First-principles data

Crystal & Symmetry & Case & Functional & Remark & Result \\
\hline
SrZn2GaSi & I4mm & - & HSE & - & N(E) within ~0.2 eV of E$_F$ 0.201 states/eV per atom \\
V-Al compound VAl$_2$ & Cmmm & - & HSE & - & N(E) within ~0.2 eV of E$_F$ 0.385 states/eV per atom; Voigt–Reuss–Hill shear modulus 85.44 GPa; Young's modulus (Voigt–Reuss–Hill average) 211.4 GPa; VRH Poisson's ratio 0.237; polycrystalline longitudinal elastic wave velocity v$_l$ 7.823 km s⁻¹; S-wave velocity of the polycrystalline material 4.591 km s⁻¹ \\
MgWF6 & Fm-3m & - & GGA-PBEsol & doubtful: the average over energy may be far from the value at the Fermi level itself, and can even change the other way & N(E) within ~0.2 eV of E$_F$ 1.789 states/eV per atom \\
W-Cu-Al compound WCu$_5$Al$_4$ & P4/mmm & - & r²SCAN & - & N(E) within ~0.2 eV of E$_F$ 0.223 states/eV per atom \\
Y-Ni-Mg compound Y$_2$NiMg & P4/mmm & lattice fixed to that of Y$_2$NiZn & rMS-RPBEl & - & N(E) within ~0.2 eV of E$_F$ 0.662 states/eV per atom \\
ScTiAg4Al2 & P4/mmm & - & r²SCAN & - & N(E) within ~0.2 eV of E$_F$ 0.319 states/eV per atom \\
HfVP (hafnium vanadium phosphide) & P-62m & - & r²SCAN & - & N(E) within ~0.2 eV of E$_F$ 0.315 states/eV per atom; spin polarisation of the electronic states near the Fermi level -27.70 %; largest local spin magnetic moment μ$_{spin}$ 1.296 μB \\
YMo2B6 & P6/mmm & on the lattice of YNb2B6 & HSE & - & N(E) within ~0.2 eV of E$_F$ 0.423 states/eV per atom \\